Crystal, Method, Result
In adatom on free-standing monolayer 2H-MoSe₂, rev-vdW-DF2, stable charge state at midgap Fermi level 1 e
Pd on W's site in free-standing monolayer 2H-WS2, HSE06, stable charge state at midgap Fermi level 0.00 e; maximum stable charge state 1 e; lowest stable charge state -1 e
Nb on Mo's site beside a vacancy of S in free-standing monolayer 2H-MoS2, HSE06, stable charge state at midgap Fermi level -1 e; maximum stable charge state 0.00 e; lowest stable charge state -1 e
intralayer Si interstitial in free-standing monolayer 2H-WSe₂, HSE06, stable charge state at midgap Fermi level 0.00 e; sole thermodynamically stable charge 0.00 e
Co substituting for N in free-standing single-layer h-BN, r2SCAN+rVV10, stable charge state at midgap Fermi level 0.00 e
B-for-Te substitution in a freestanding 2H-phase MoTe₂ monolayer, HSE06, stable charge state at midgap Fermi level -1 e; maximum stable charge state 0.00 e; lowest stable charge state -1 e